Simulation summary

Q: What does r2SCAN+rVV10 give for F6 Pb1 Th1 (Pmc21)?
A: The magnetic moment per atom is 0.00 μB per atom.

Q: What does r²SCAN give for B4 Ni1 V4 Zn1 (Pmm2)?
A: The K0 is 240 GPa.